## substitutional C at the Si site near the interface between SiO2 and the polar faces of 4H-SiC, 5.8 Å deep in 4H-SiC, interface 1, Si-face (0001) 4H-SiC/SiO2
TASK results
remark: one site in one model; shallow levels aren't counted
lowest-energy charge state throughout the 4H-SiC gap: 0.00 e